Simulation summary

Within r²SCAN, hexagonal potassium zirconium selenide KZr5Se6 (P-6m2, #187) is found to have a heat of formation of -1.53 eV/atom. Within r²SCAN, monoclinic tin iridium bromide SnIrBr5 (C2/m, #12) is found to have a heat of formation of -0.54 eV/atom. AgNpO4 (Pbcm) was studied in r²SCAN, where its heat of formation equals -2.00 eV/atom. Within r²SCAN, trigonal As3Lu7Se6 (P-31m, #162) is found to have a K0 of 58 GPa. monoclinic F12MoTe (P2_1/m, #11) was studied in r²SCAN+rVV10, where its heat of formation equals -2.46 eV/atom. SiO2 (Pm-3m) was studied in derived from the study of a defect (r²SCAN, against HSE06's band edges), and from the study of self-trapping (r²SCAN, with the carrier's self-interaction removed), where its energy cost of replacing a hole with a proton equals -0.86 eV. Within HSE, orthorhombic F4GeSn (Aem2, #39) is found to have a theoretical VBM–CBM gap of 5.13 eV. orthorhombic V-W-Hg compound VWHg (Pbcm, #57) was studied in r²SCAN, where its magnetic moment equals 0.00 μ_B/atom. Within r²SCAN, trigonal Ni-Ru-Pt compound NiRuPt4 (P3m1, #156) is found to have a heat of formation of -0.02 eV/atom. Within HSE06+D3, rhombohedral bismuth telluride (Bi2Te3) (R-3m, #166) is found to have a magnetic moment of 0.00 μ_B/atom. Within r²SCAN, CuAu8In7Se16 (P2) is found to have a max. atomic moment of 0.38 μ_B, a magnetization of 0.00 T and an energy of the lowest non-ferromagnetic order relative to the ferromagnetic state of -5 meV per magnetic atom. Within HSE, Pb2SbF7 (Fmm2) is found to have a theoretical VBM–CBM gap of 5.83 eV. Within r²SCAN, a (010)-oriented surface of orthorhombic sodium palladium silicide NaPd3Si2 (Imma, #74) is found to have a surface energy σ of 1.16 J/m2. Within r²SCAN+U, triclinic O6Si2V (P-1, #2) (element: Li) is found to have an average binding energy Eb of Li inserted into the lattice voids of 2.82 eV, an average lithium insertion voltage of 2.82 V, a volumetric strain ΔV/V0 due to filling with Li of 0.9 % and an energy of the Li-filled structure relative to competing phases of 22 meV per atom. Within r²SCAN+rVV10, monoclinic As8BrIn23MnSe23 (Cm, #8) is found to have an energy above the convex hull of competing phases of 26 meV per atom and a DOS(EF) of 0.00 per eV per atom. Within r²SCAN, cubic platinum gallium silicide PtGaSi (F-43m, #216) is found to have a K0 of 149 GPa.